DFT results

| crystal | case | method | remark | Hf 4f7/2 binding energy (referenced to the vacuum level of the adsorbate-free surface, calibrated to one measured line) [eV] |
|---|---|---|---|---|
| aminated monoclinic HfO₂(001) (bridging NH₂: 3.8 nm⁻², bridging OH: 3.8 nm⁻²) | surface Hf atom (bonded to 5 O and N, and to O of the adsorbate; 1.3 Å below the adsorbate-free surface's top heavy atom) beside intact adsorbed H2O2, 0.95 nm⁻² coverage | r2SCAN ΔSCF on r2SCAN+rVV10 geometries | its lab check passed, but had no case like this; the surface is metastable, as it has a lower form; its calibration, in a metal, may not carry over; less sure for a transition metal in a compound | 20.63 |